First-principles data

compound  case  functional  remark  result
α-cristobalite SiO2(101) with 4.9 single silanols per nm²  reaction O-AlEt2* + H2O + H2O → O-AlEt(OH)* + C2H6 + H2O (co-reactant's ligand exchange; following O-H* + AlEt3 → O-AlEt2* + C2H6; the grafted Al is bonded to one O and one OH of the surface), 1.63 nm² cell  ωB97M-V//r2SCAN+rVV10  r2SCAN+rVV10 missed its lab check on barriers  activation barrier (from the adsorbed state) 0.83 eV; transition-state energy (relative to the separated reactants) -0.58 eV; reverse barrier (from the adsorbed products) 2.46 eV; overall barrier (largest rise from any state to a later one, desorption included) 1.18 eV
single N2 molecule in an interstitial position in low-density (5.53 g/cm³) amorphous InGaZnO4  void-adjacent site where it sits as molecular N2 in charge state 0, neither N bonded to a metal, E_F at the CBM, relative to N2 gas  HSE06  a learned potential made the glass; not checked against measurements; without dispersion; one site in one model  formation energy (charge 0) 1.34 eV
gas-phase reaction SiCl4 → SiCl3 + Cl  -  ωB97M(2)//PBE0-D3(BJ)  -  bond dissociation enthalpy at 298 K 458.3 kJ/mol
dissociative electron capture by gaseous TaCl3Br to give TaCl2Br⁻ and atomic chlorine  -  ωB97M-V//ωB97X-D3(BJ)  not checked against measurements  thermochemical threshold energy at 0 K 2.92 eV